Calculated properties

With HSE06 hybrid DFT, we obtain for Ge on Ga's site next to interstitial F in wurtzite GaN in P63mc (charge +1, spin 1/2, about C1 symmetry, nucleus: Ga with 4 N at 1.95 to 1.97 Å, 2.65 Å from the atom with the most spin) (remark: this charge is never the stable one; the isotropic part lacks core polarization) an A_iso(⁶⁹Ga) of -34.1 MHz and an axial hyperfine coupling constant b of ⁶⁹Ga (with A∥ = a + 2b) of 0.88 MHz.
Calculations on substitutional palladium on the gallium site (Pd(Ga)) in monoclinic gallium sesquioxide (charge -1, spin 1, on the Ga site with 6 O at a mean 2.00 Å, about Cs symmetry, nucleus: Ga with 4 O at 1.79 to 1.87 Å, 3.4 Å from the atom with the most spin, mean of 2 alike) with DD-PBE0 on HSE06 geometries (remark: the isotropic part lacks core polarization) yield an A_iso(⁶⁹Ga) of 9.04 MHz and an axial hyperfine coupling constant b of ⁶⁹Ga (with A∥ = a + 2b) of 0.99 MHz.
With DD-PBE0 on HSE06 geometries, we obtain for Ta on Ga's site in zinc-blende GaAs in F-43m (charge +1, spin 1/2, about D2d symmetry, nucleus: Ga with 4 As at 2.45 Å, 8.02 Å from the atom with the most spin, mean of 8 alike) (remark: the isotropic part lacks core polarization) an A_iso(⁶⁹Ga) of 5.35 MHz and an axial hyperfine coupling constant b of ⁶⁹Ga (with A∥ = a + 2b) of 0.26 MHz.
Calculations on the gallium-hydrogen pair (Ga(Hf)–H(i)) in hafnium zirconate in Pc, #7 (polar orthorhombic phase, Hf and Zr in alternate (001) planes, charge +1, spin 1/2, about C1 symmetry, nucleus: Ga with 5 O at 1.92 to 2.01 Å and 1 H at 2.15 Å, part of the defect, 2.5 Å from the atom with the most spin) with r2SCAN on HSE06 geometries (remark: a lower, rearranged state exists; the isotropic part lacks core polarization; in a test radical the isotropic part was over 25% off the all-electron value) yield an A_iso(⁶⁹Ga) of -30.0 MHz and an axial hyperfine coupling constant b of ⁶⁹Ga (with A∥ = a + 2b) of 0.86 MHz.
With PBEsol on HSE06 geometries, we obtain for substitutional titanium on the gallium site (Ti(Ga)) in gallium monophosphide (charge -1, spin 1, about Td symmetry, nucleus: Ga with 4 P at 2.35 to 2.36 Å, 7.72 Å from the atom with the most spin, mean of 12 alike) (remark: the isotropic part lacks core polarization) an A_iso(⁶⁹Ga) of 3.57 MHz and an axial hyperfine coupling constant b of ⁶⁹Ga (with A∥ = a + 2b) of 0.10 MHz.
Calculations on the tungsten-vacancy pair (W(In)–V(Ga)) in indium gallium zinc oxide in P2/m, #10 (Ga and Zn ordered in rows, charge -1, spin 1/2, on the In site with 6 O at a mean 2.19 Å, about C1 symmetry, nucleus: Ga with 5 O at 1.85 to 2.15 Å, 3.67 Å from the atom with the most spin) with DD-PBE0 on HSE06 geometries (remark: sensitive to the k-mesh; the isotropic part lacks core polarization) yield an A_iso(⁶⁹Ga) of 26.9 MHz and an axial hyperfine coupling constant b of ⁶⁹Ga (with A∥ = a + 2b) of 1.20 MHz.